Simulation summary

LDA gives AlCo2Nb (#123) an electronic DOS in a window of about ±0.2 eV centered on the Fermi energy of 0.724 states/eV per atom and an average Fermi velocity of 3.817 10⁵ m/s.
PBEsol predicts that SbSn (#123) (uniaxial strain ε = +1.5% along [110]) has an electronic DOS in a window of about ±0.2 eV centered on the Fermi energy of 0.568 states/eV per atom.
PBEsol gives ScInAlN3 (P3m1) (remark: doubtful) a mh* (harmonic average over directions) of 0.687 mₑ.
PBEsol predicts that AlTa (#123) has a volumetric mass density of 10.57 g cm⁻³, a mean nearest-neighbor separation of 2.801 angstrom, a unit-cell parameter a of 2.801 angstrom, a cell parameter along the c axis of 4.165 angstrom and a ⟨d⟩ from the Ta site to its 12 NNs of 2.850 angstrom.
PBE predicts that HfO6Ti2 (#21) (at p = 1 GPa) has a mean atomic volume of 21.3 Å3/atom.
WC predicts that MnP-type AsFe (ε_biax = +1.2% in the (010) plane) (remark: doubtful) has an electronic DOS in a window of about ±0.2 eV centered on the Fermi energy of 0.259 states/eV per atom.
HSE06@PBE gives N2RuZr (#166) (+3.6% shear, axes [0001] and [1-100]) a calculated bandgap energy of 1.61 eV.
PBE+U gives rutile TiO2 (P42/mnm) a calculated bandgap energy of 2.13 eV. When it is measured, the band gap is 3.05 eV (rutile, 298 K).